{"formula": "AlMg6Pd2", "sg": "P-3m1, #164", "xc": "PBEsol", "lowest optical phonon frequency at Γ (imaginary shown as negative) [1/cm]": 54.56}
{"formula": "Ba2SCl2", "sg": "P-3m1", "xc": "PET-OMat-S+D3(BJ) (machine-learned potential)", "remark": "without LO-TO splitting", "top zone-centre optical mode [1/cm]": 189}